Computed values

compound & space group & system & functional & remark & result \\
\hline
fourth intermediate in the aqueous cleavage of the Si-N bond of Si(NH2)F2-NHSiH3 (a cluster model of silicon nitride) by H3PO4 with H3O⁺ & - & 3 further explicit waters, etchant at 1 mol/L, its parts already together, associative path; at this point: adduct & ωB97M-V/SMD//B3LYP-D4 & - & Si-N Wiberg bond order (bond to the leaving group) 0.46; IAO-derived charge of the silicon center 1.89 e; partial charge on the leaving nitrogen from intrinsic atomic orbital analysis -0.92 e \\
Ru₂Al₃ & I4/mmm, tetragonal & osmium dopant on a ruthenium site, rich limits set by the pure elements or spontaneous vacancies, ignoring other compounds & PBEsol on r²SCAN geometries & not checked against measurements & solution energy of Os under Ru-rich conditions, relative to bulk Os 0.54 eV; solution energy of Os under Al-rich conditions, relative to bulk Os -1.14 eV \\
wurtzite AlN & P63mc & B on Al's site next to O on N's site, charge 0, Cs symmetry, local vibrational mode: the only one, mostly of atoms other than the defect's B and O, in a phonon gap & r2SCAN & - & kinetic energy distribution (KED) fraction for the most strongly contributing of 3 N atoms located 1.60 Å from the defect B 0.22; fraction of the mode's kinetic energy on an N atom 1.60 Å from the defect's B (2nd largest fraction among 3 such atoms) 0.20; KE(N)/KE(mode) for N at 1.60 Å from defect B (3rd highest ratio of 3 such atoms) 0.13; fractional contribution of the defect's boron atom to the kinetic energy of the mode 0.05 \\
GaN & - & boron-magnesium pair (B_Ga–Mg_Ga), charge 0, spin 1/2, about C1 symmetry, nucleus: B with 3 N at 1.48 to 1.55 Å, part of the defect, 2.79 Å from the atom with the most spin & PBEsol on HSE06 geometries & - & ¹¹B isotropic HFCC 0.40 MHz; axial part b of the boron-11 hyperfine tensor (where A∥ = a + 2b) 0.46 MHz; e²qQ/h for ¹¹B 3.34 MHz; net spin within the atom's Voronoi cell 0.000 electrons \\
amorphous In-Ga oxide (In:Ga = 2:1) & - & O atom (bonded to 3 In and 1 Ga at 1.88 to 2.34 Å), defect-free, quenched sample 4 & r2SCAN & such values missed their lab check; a learned potential made the glass & electric quadrupole coupling constant C_Q of the O-17 nucleus -2.58 MHz; quadrupolar asymmetry parameter η_Q 0.61 \\
Os & P6₃/mmc, hexagonal & interstitial carbon atom, most stable site, C next to 6 Os, C taken from diamond & r²SCAN+rVV10 on rescaled r²SCAN geometries & the same calculation in r2SCAN missed its lab check on heats of solution & solution energy E_sol excluding zero-point energy 3.21 eV \\
amorphous In-Ga-Zn oxide (In:Ga:Zn = 5:1:6) & - & Zn atom (bonded to 4 O; 2.88 Å from the defect) at interstitial H (charge -1; as H on metal; nearest metals In at 1.9 Å, In at 2.1 Å, Zn at 2.7 Å, Zn at 2.9 Å and In at 3.1 Å) & HSE06 on r²SCAN geometries & such values missed their lab check; a learned potential made the glass; usually not the lowest form at this charge; the sign means little, as η is near 1 & nuclear quadrupole coupling constant C_Q of ⁶⁷Zn -18.8 MHz \\
Ag on Pd's site in free-standing monolayer PdS2 (pentagonal) & - & - & HSE06 & a hybrid suits the metal reservoir poorly; not checked against measurements & formation energy when neutral (from fcc Ag and fcc Pd) 1.78 eV \\
amorphous ternary oxide containing indium and zinc in a mole ratio of 1 to 3 & - & O atom (bonded to 1 In and 3 Zn; 3.87 Å from the defect) at an O vacancy holding two H (charge 0; as two H on metals; the missing O was bonded to 1 In and 3 Zn; nearest metals In at 2.0 Å, Zn at 2.1 Å, Zn at 2.1 Å, Zn at 2.3 Å and In at 3.3 Å) & LAK on r²SCAN geometries & such values missed their lab check; a learned potential made the glass & electric quadrupole coupling constant C_Q of the O-17 nucleus -1.78 MHz \\
polar orthorhombic ZrO₂ (space group Pca2_1) with 6.25% of the cations replaced by Ba and 6.25% by W & - & stress-free, one quasi-random Zr28Ba2W2O64 cell, uniform polarization reversal with the polar and spacer layers swapping roles & HSE06 on r²SCAN+rVV10 geometries & - & calculated band gap (at the transition state) 4.05 eV \\
reaction Rh(EtCp)(CO)2* → Rh(EtCp)(CO)* + CO* on Rh(111) precovered with 10.2 H per nm² & - & 1.57 nm² cell & rev-vdW-DF2 & - & d(Rh–C) at the transition state for the bond being cleaved 2.54 Å; magnitude of the TS imaginary frequency with the slab atoms held fixed 100 cm-1; net atomic Bader charges summed over the adsorbate in the transition state 0.04 e; ZPVE correction to the forward barrier height -0.02 eV \\
monoclinic HfO₂ & - & silicon-tungsten pair (Si_Hf–W_Hf), net spin 0 μB at charge +2 and 1 μB at charge +1 & HISS & such values missed their lab check & relaxation energy in charge state +2, from the equilibrium geometry of charge state +1 0.99 eV; electron–phonon coupling strength (Huang–Rhys factor) in charge state +2, from the geometry of charge state +1 18; ħΩ (charge +2, +2/+1 configuration coordinate) 50 meV; relaxation energy in charge state +1, from the equilibrium geometry of charge state +2 1.01 eV; electron–phonon coupling strength (Huang–Rhys factor) in charge state +1, from the geometry of charge state +2 18; ħΩ (charge +1, +2/+1 configuration coordinate) 49 meV \\